{"formula": "BaRh2GaSn", "sg": "I4mm", "xc": "DFT (r2SCAN)", "number of electrons in occupied 5p states per Ba atom": 5.9, "barium 5p band centre (filled states only, Fermi level at zero) [eV]": -13.47, "number of electrons in occupied 4d states per Rh atom": 8.5, "rhodium 4d band centre (filled states only, Fermi level at zero) [eV]": -2.29, "number of electrons in occupied 4s states per Ga atom": 1.3, "gallium 4s band centre (filled states only, Fermi level at zero) [eV]": -6.36}
{"formula": "Cs₂NpBr₄F₂", "sg": "C2/m", "xc": "r2SCAN+U", "number of electrons in occupied 4p states per Br atom": 5.5, "occupied Br 4p band center relative to the valence band maximum [eV]": -1.34, "number of electrons in occupied 2p states per F atom": 5.4, "occupied F 2p band center relative to the valence band maximum [eV]": -3.96}
{"formula": "Ba₃Sr₅Cu₆Co₂O₂₄", "sg": "Cm", "xc": "DFT (r2SCAN)", "number of electrons in occupied 2p states per O atom": 5.0, "oxygen 2p band centre (filled states only, Fermi level at zero) [eV]": -2.29}
{"formula": "ThMoTe₂O₉", "sg": "C2/c", "xc": "DFT (r2SCAN)", "number of electrons in occupied 6d states per Th atom": 1.3, "occupied Th 6d band center relative to the valence band maximum [eV]": -3.34, "number of electrons in occupied 5f states per Th atom": 0.6, "occupied Th 5f band center relative to the valence band maximum [eV]": -2.16, "number of electrons in occupied 4d states per Mo atom": 3.4, "occupied Mo 4d band center relative to the valence band maximum [eV]": -4.02}
{"formula": "Zn2InSbO6", "sg": "R3", "xc": "DFT (r2SCAN)", "number of electrons in occupied 5s states per Sb atom": 0.7, "occupied Sb 5s band center relative to the valence band maximum [eV]": -7.97, "number of electrons in occupied 5p states per Sb atom": 1.1, "occupied Sb 5p band center relative to the valence band maximum [eV]": -4.60, "number of electrons in occupied 2p states per O atom": 5.1, "occupied O 2p band center relative to the valence band maximum [eV]": -2.47}
{"formula": "ZrPSe", "sg": "Immm", "xc": "DFT (r2SCAN)", "number of electrons in occupied 4d states per Zr atom": 2.9, "number of electrons in occupied 3p states per P atom": 3.6, "phosphorus 3p band centre (filled states only, Fermi level at zero) [eV]": -2.86, "number of electrons in occupied 4p states per Se atom": 4.5, "selenium 4p band centre (filled states only, Fermi level at zero) [eV]": -2.94}
{"formula": "Rb3BiPu2O9", "sg": "C2", "xc": "r2SCAN+U", "number of electrons in occupied 6d states per Pu atom": 1.7, "occupied Pu 6d band center relative to the valence band maximum [eV]": -3.53, "number of electrons in occupied 5f states per Pu atom": 4.8, "occupied Pu 5f band center relative to the valence band maximum [eV]": -2.08, "number of electrons in occupied 2p states per O atom": 4.7, "occupied O 2p band center relative to the valence band maximum [eV]": -2.46}
{"formula": "Rh-Pt-Ga compound Rh₃Pt₂Ga₃", "sg": "Immm", "xc": "DFT (r2SCAN)", "number of electrons in occupied 4d states per Rh atom": 8.4, "rhodium 4d band centre (filled states only, Fermi level at zero) [eV]": -2.57, "number of electrons in occupied 5d states per Pt atom": 9.0, "platinum 5d band centre (filled states only, Fermi level at zero) [eV]": -3.44, "number of electrons in occupied 4s states per Ga atom": 1.0, "gallium 4s band centre (filled states only, Fermi level at zero) [eV]": -7.82}
{"formula": "La₅O₄(TeO₃)₂Br₃", "sg": "C2/m", "xc": "DFT (r2SCAN)", "number of electrons in occupied 5p states per Te atom": 1.9, "occupied Te 5p band center relative to the valence band maximum [eV]": -4.06, "number of electrons in occupied 4p states per Br atom": 5.5, "occupied Br 4p band center relative to the valence band maximum [eV]": -0.89, "number of electrons in occupied 2p states per O atom": 4.8, "occupied O 2p band center relative to the valence band maximum [eV]": -1.76}
{"formula": "tantalum nickel boride (Ta₂NiB₂)", "sg": "P4/mbm", "xc": "DFT (r2SCAN)", "number of electrons in occupied 5d states per Ta atom": 4.0, "tantalum 5d band centre (filled states only, Fermi level at zero) [eV]": -3.37, "number of electrons in occupied 3d states per Ni atom": 8.7, "nickel 3d band centre (filled states only, Fermi level at zero) [eV]": -2.36, "number of electrons in occupied 2p states per B atom": 2.6, "boron 2p band centre (filled states only, Fermi level at zero) [eV]": -4.26}
{"formula": "zirconium indium antimonide (Zr₅InSb₂)", "sg": "I4/mcm", "xc": "DFT (r2SCAN)", "number of electrons in occupied 5s states per Sb atom": 1.5, "antimony 5s band centre (filled states only, Fermi level at zero) [eV]": -10.26, "number of electrons in occupied 5p states per Sb atom": 3.6, "antimony 5p band centre (filled states only, Fermi level at zero) [eV]": -3.67}
{"formula": "La2MnAu3Ge4", "sg": "P-4m2", "xc": "DFT (r2SCAN)", "number of electrons in occupied 5d states per Au atom": 9.5, "gold 5d band centre (filled states only, Fermi level at zero) [eV]": -5.56, "number of electrons in occupied 4s states per Ge atom": 1.5, "germanium 4s band centre (filled states only, Fermi level at zero) [eV]": -8.80, "number of electrons in occupied 4p states per Ge atom": 3.0, "germanium 4p band centre (filled states only, Fermi level at zero) [eV]": -3.41}
{"formula": "barium strontium uranium oxide (BaSr₄U₃O₁₄)", "sg": "Cmce", "xc": "DFT (r2SCAN)", "number of electrons in occupied 2p states per O atom": 4.8, "occupied O 2p band center relative to the valence band maximum [eV]": -1.83}
{"formula": "ZrTi2AuO", "sg": "P4/mmm", "xc": "DFT (r2SCAN)", "number of electrons in occupied 2p states per O atom": 4.9, "oxygen 2p band centre (filled states only, Fermi level at zero) [eV]": -7.89}
{"formula": "barium manganese arsenide (Ba₂MnAs₂)", "sg": "Ibam", "xc": "r2SCAN+rVV10", "number of electrons in occupied 4p states per As atom": 4.8, "occupied As 4p band center relative to the valence band maximum [eV]": -1.58}
{"formula": "LaVON", "sg": "P4/nmm", "xc": "DFT (r2SCAN)", "number of electrons in occupied 5d states per La atom": 1.4, "lanthanum 5d band centre (filled states only, Fermi level at zero) [eV]": -4.77, "number of electrons in occupied 4f states per La atom": 0.2, "lanthanum 4f band centre (filled states only, Fermi level at zero) [eV]": -4.05, "number of electrons in occupied 3d states per V atom": 3.6, "vanadium 3d band centre (filled states only, Fermi level at zero) [eV]": -2.60}
{"formula": "PuAu2Zn", "sg": "R-3m", "xc": "DFT (r2SCAN)", "number of electrons in occupied 6d states per Pu atom": 3.0, "plutonium 6d band centre (filled states only, Fermi level at zero) [eV]": -3.18, "number of electrons in occupied 5f states per Pu atom": 5.4, "plutonium 5f band centre (filled states only, Fermi level at zero) [eV]": -1.17, "number of electrons in occupied 5d states per Au atom": 9.6, "gold 5d band centre (filled states only, Fermi level at zero) [eV]": -4.84}
{"formula": "zinc cobalt oxide (Zn₂Co₃O₈)", "sg": "P6₃mc", "xc": "r2SCAN+U", "number of electrons in occupied 3d states per Zn atom": 9.9, "occupied Zn 3d band center relative to the valence band maximum [eV]": -4.39, "number of electrons in occupied 3d states per Co atom": 6.9, "occupied Co 3d band center relative to the valence band maximum [eV]": -3.23, "number of electrons in occupied 2p states per O atom": 5.0, "occupied O 2p band center relative to the valence band maximum [eV]": -3.18}
{"formula": "La-Ag-Zn-Al compound LaAgZn₂Al", "sg": "Imm2", "xc": "DFT (r2SCAN)", "number of electrons in occupied 5d states per La atom": 2.5, "lanthanum 5d band centre (filled states only, Fermi level at zero) [eV]": -1.83, "number of electrons in occupied 4f states per La atom": 0.1, "lanthanum 4f band centre (filled states only, Fermi level at zero) [eV]": -1.49, "number of electrons in occupied 4d states per Ag atom": 9.8, "silver 4d band centre (filled states only, Fermi level at zero) [eV]": -5.23}
{"formula": "Hf-Ir-Al compound HfIrAl₂", "sg": "Cmcm", "xc": "DFT (r2SCAN)", "number of electrons in occupied 5d states per Hf atom": 2.9, "hafnium 5d band centre (filled states only, Fermi level at zero) [eV]": -2.53, "number of electrons in occupied 5d states per Ir atom": 8.1, "iridium 5d band centre (filled states only, Fermi level at zero) [eV]": -3.23, "number of electrons in occupied 3p states per Al atom": 2.3, "aluminum 3p band centre (filled states only, Fermi level at zero) [eV]": -3.52}
{"formula": "Y-Zn-Al compound Y₈ZnAl₂", "sg": "C2/m", "xc": "DFT (r2SCAN)", "number of electrons in occupied 4d states per Y atom": 2.1, "yttrium 4d band centre (filled states only, Fermi level at zero) [eV]": -1.20, "number of electrons in occupied 3d states per Zn atom": 9.9, "zinc 3d band centre (filled states only, Fermi level at zero) [eV]": -7.23, "number of electrons in occupied 3p states per Al atom": 2.5, "aluminum 3p band centre (filled states only, Fermi level at zero) [eV]": -1.68}
{"formula": "Ca₂Ni₄As₃P", "sg": "P4̄m2", "xc": "DFT (r2SCAN)", "number of electrons in occupied 3d states per Ni atom": 8.9, "nickel 3d band centre (filled states only, Fermi level at zero) [eV]": -2.14, "number of electrons in occupied 4s states per As atom": 1.7, "arsenic 4s band centre (filled states only, Fermi level at zero) [eV]": -11.79, "number of electrons in occupied 4p states per As atom": 4.1, "arsenic 4p band centre (filled states only, Fermi level at zero) [eV]": -4.08}
{"formula": "Tl₃IBr₂", "sg": "P3̄m1", "xc": "r2SCAN+rVV10", "number of electrons in occupied 6s states per Tl atom": 2.0, "occupied Tl 6s band center relative to the valence band maximum [eV]": -4.07, "number of electrons in occupied 6p states per Tl atom": 0.9, "number of electrons in occupied 5p states per I atom": 5.2, "occupied I 5p band center relative to the valence band maximum [eV]": -1.61, "number of electrons in occupied 4p states per Br atom": 5.4}
{"formula": "Li-Rh-Sn compound LiRh₃Sn₅", "sg": "Pbcm", "xc": "DFT (r2SCAN)", "number of electrons in occupied 4d states per Rh atom": 8.5, "rhodium 4d band centre (filled states only, Fermi level at zero) [eV]": -2.75, "number of electrons in occupied 5s states per Sn atom": 1.4, "tin 5s band centre (filled states only, Fermi level at zero) [eV]": -7.55, "number of electrons in occupied 5p states per Sn atom": 2.5, "tin 5p band centre (filled states only, Fermi level at zero) [eV]": -3.48}